We ran GGA-PBEsol on orthorhombic Cd3MgBa2Sb4 [C222, #21] and found that its volume is 29.6 Å³/atom.